First-principles data

Q: What does GLLB-SC give for Sn2S3O12 in R-3 (-3% biaxial strain in the (0001) plane)?
A: The calculated lowest direct band-gap energy E_dir is 4.561 eV.